First-principles data

Formula  Case  Functional  Remark  +1/-1 CTL referenced to the VBM of amorphous In3GaZn2O8 [eV]  Separation between the amorphous In3GaZn2O8 conduction-band edge and the +1/-1 trap level, EC − Et [eV]  +1/-1 CTL referenced to the VBM of amorphous HfO2 [eV]  Separation between the amorphous HfO2 conduction-band edge and the +1/-1 trap level, EC − Et [eV]
near-interfacial Cl_i defect in an a-HfO2/a-In3GaZn2O8 stack  a-In3GaZn2O8, 0.3 Å from interface 2, bonding 1 O + 1 Zn (charge +1) / 2 Hf + 1 Zn (charge -1)  HSE06  one site in one model; the glass itself may hold the carrier; includes a wider rearrangement of the stack; the defect moves or rebonds away from this site; not converged with the cell's size; this method missed its lab check  1.50  0.77  1.47  4.08